Formula, Space group, Case, Functional, Remark, net magnetization [μ_B/atom]
monoclinic wolframite-type CuWO4(010) surface, -, 16.6 Å film, HSE, not the ground state; doubtful: two programs disagree under PBEsol, 0.17
orthorhombic Fe5Al6(001) surface, #71, 5.9 Å film, PBEsol+SOC, -, 0.51
Ta2RuCo3Ni2, Cmmm, -, r2SCAN+rVV10, -, 0.33
tetragonal RuCoNi(110) surface, #107, 10.8 Å film, HSE03, doubtful, 1.61
monoclinic NaRuBi2O6, #14, -, GGA-PBEsol, not the ground state, 0.27
cubic Ba2SrMnS6, #225, -, OFR2, -, 0.35
rhombohedral VSnO2(11-20) surface, #166, 6.1 Å film, HSE03, -, 0.42
Fe2CoPd3, P4/mmm, "(110) surface, 3.7 Å film", r²SCAN, -, 1.64
orthorhombic InFeIr2O7, #74, -, HSE, not the ground state; doubtful, 0.27
cubic Sr2ZrMnO6, #225, -, LDA+U, not the ground state, 0.30
orthorhombic FePd5Cu6(001) surface, #71, 17.2 Å film, GGA-PBEsol, -, 0.33
monoclinic CoPtCu3, #8, -, r²SCAN, -, 0.37
rhombohedral CoPt2Ni(11-20) surface, #166, 4.0 Å film, HSE, -, 1.08
orthorhombic MnFe2Ga(010) surface, #71, 4.0 Å film, LDA, -, 1.82
monoclinic Hf3VSe6Te2, #6, "isolated sheet, 1 layer", r2SCAN+D3(BJ), -, 0.11
orthorhombic EuIrSn2(001) surface, #63, 15.0 Å film, HISS, -, 1.76
tetragonal Pd3NiCu2(110) surface, #123, 8.3 Å film, LDA, -, 0.22
tetragonal Eu4Zn7CuGa8, #121, -, HSE, not the ground state, 1.41
FePdNi, I4mm, "(100) surface, 6.5 Å film", LDA, -, 1.34
Ca2NiWO6, P21/c, -, HSEsol, -, 0.20
rhombohedral NiGeO3(0001) surface, #148, 9.1 Å film, HSE, -, 0.40
orthorhombic LaCrS3(001) surface, #62, 13.0 Å film, r²SCAN, -, 0.60
monoclinic Co7Pt3(110) surface, #12, 14.0 Å film, GGA-PBEsol, -, 1.36
tetragonal CoPt2Pd2(110) surface, #139, 3.8 Å film, HSE, -, 0.78